Calculated properties

GdPd$_{2}$Al$_{3}$ (11$\bar{2}$0) surface (P6/mmm) by r2SCAN => surface formation energy 1.56 J/m^2
Be$_{2}$Sn$_{2}$AsP$_{3}$ (110) surface (C2) by r2SCAN => surface formation energy 1.01 J/m^2
GdNiGa3Ge (I4mm), (103) surface by r2SCAN => surface formation energy 1.26 J/m^2
PbMg$_{24}$Zn$_{4}$Ni$_{3}$O$_{32}$ (103) surface (I4/mmm) by r2SCAN+U (remark: perhaps lowered by a distortion) => surface formation energy 1.29 J/m^2
NdZnIn (10$\bar{1}$2) surface (P6$_{3}$/mmc) by r2SCAN => surface formation energy 0.89 J/m^2
Cd4Se3S (Pmn21), (210) surface by r2SCAN+rVV10 => surface formation energy 0.45 J/m^2
Fe4RhGa2 (R-3m), (01-15) surface by r2SCAN => surface formation energy 2.03 J/m^2
Tb3Cu2Ge4 (C2/m), (110) surface by r2SCAN => surface formation energy 1.24 J/m^2
TiNb7 (I4/mmm), (001) surface by LDA => surface formation energy 2.50 J/m^2
Cd$_{8}$Te$_{7}$S (331) surface (F$\bar{4}$3m) by r2SCAN => surface formation energy 0.36 J/m^2
tetragonal AgInSe$_{2}$ (101) surface by r2SCAN => surface formation energy 0.34 J/m^2
TiNb$_{3}$O$_{6}$ (10$\bar{1}$1) surface (R$\bar{3}$) by r2SCAN => surface formation energy 0.92 J/m^2
HfNi$_{3}$ (101) surface (Pmmn), no spin by r2SCAN+rVV10 => surface formation energy 2.72 J/m^2
β-Sn (301) surface by r2SCAN+rVV10 (remark: perhaps lowered by a distortion) => surface formation energy 0.68 J/m^2 [experiment: Sn (I41/amd): mean surface energy = 0.685 J/m² (in Sn vapour, wire stretching)]
Li$_{2}$C$_{2}$O$_{4}$ (11$\bar{1}$) surface (P2$_{1}$/c) by r2SCAN => surface formation energy 0.32 J/m^2
Ca$_{2}$PdAg (110) surface (P4/mmm) by r2SCAN => surface formation energy 0.70 J/m^2
Ba$_{3}$WN$_{4}$ (210) surface (Pbca) by r2SCAN => surface formation energy 0.77 J/m^2
SnIBr (101) surface (Pnma) by r2SCAN+rVV10 => surface formation energy 0.17 J/m^2
ScHf$_{3}$O (211) surface (Pm$\bar{3}$m) by r2SCAN => surface formation energy 1.76 J/m^2
ZrCuSi (Pnma), (013) surface by r2SCAN => surface formation energy 2.03 J/m^2
Sr$_{2}$CuO$_{2}$Br (10$\bar{1}$7) surface (R$\bar{3}$m) by r2SCAN+rVV10 => surface formation energy 0.69 J/m^2
Bi$_{3}$SbS$_{6}$ (001) surface (P2$_{1}$/m) by r2SCAN+D4 => surface formation energy 0.30 J/m^2
Hf$_{3}$SiN$_{2}$ (20$\bar{2}$1) surface (P6$_{3}$/mmc) by r2SCAN => surface formation energy 1.83 J/m^2
MgFe$_{6}$Ge$_{6}$ (10$\bar{1}$0) surface (P6/mmm) by r2SCAN => surface formation energy 1.29 J/m^2
AuSiP (01$\bar{1}$2) surface (R3m) by r2SCAN+rVV10 (remark: may be polar) => surface formation energy 1.22 J/m^2
RhAu$_{4}$ (121) surface (I4/m) by r2SCAN+rVV10 => surface formation energy 1.44 J/m^2
MgSnAsP (Cc), (22-3) surface by r2SCAN => surface formation energy 0.75 J/m^2
Ta$_{4}$BTe$_{8}$ (100) surface (Pbam) by r2SCAN+rVV10 => surface formation energy 0.44 J/m^2
Th$_{2}$FeB$_{10}$ (201) surface (Pbam), no spin by r2SCAN => surface formation energy 1.98 J/m^2
Sc$_{3}$MgC (211) surface (Pm$\bar{3}$m) by LDA => surface formation energy 1.71 J/m^2
ThCoGa (20$\bar{2}$1) surface (P$\bar{6}$2m), no spin by r2SCAN => surface formation energy 1.40 J/m^2
In2SnTe (P-4m2), (113) surface by r2SCAN => surface formation energy 0.42 J/m^2